Simulation summary

crystal & system & theory & smallest eigenvalue of the on-site force-constant matrix of Se [eV/Å²] & Se self-force constant in the principal direction of intermediate stiffness [eV/Å²] & maximum principal value of the onsite force-constant tensor Φ$_{ii}$ of the selenium atom [eV/Å²] \\
\hline
beta-Ga$_{2}$O$_{3}$ & Se replacing O (SeO), O site of threefold coordination bonded to two octahedrally coordinated Ga, +2 charge state, Se displaced off the lattice site & DFT (PBEsol) & 9.8 & 17.9 & 19.1 \\